Computed values

orthorhombic In2Zr3HfMg2 (space group Fmmm, #69) / r²SCAN / mean interatomic distance between hafnium and its 12 nearest neighbouring atoms 3.130 Å
orthorhombic TiHf2Zr3GeSi2 (space group Amm2, #38) / r²SCAN / mean interatomic distance between hafnium and its 12 nearest neighbouring atoms 3.022 Å
orthorhombic VTiHfSi2Ge (space group Pmmn, #59) / PBEsol / mean interatomic distance between hafnium and its 12 nearest neighbouring atoms 2.827 Å